Calculated properties

Mn on the Ni site at the (011) twin boundary in MnP-type NiSi, most stable site, one solute atom per 0.66 nm² / r2SCAN / smallest Mn-Si spacing around the Mn solute 2.22 Å / smallest Mn-Ni spacing around the Mn solute 2.66 Å / Bader charge of the manganese solute 0.03 e / Hirshfeld-partitioned magnetic moment of solute Mn 1.50 μB / site volume of the Mn solute from Voronoi tessellation 11.7 Å³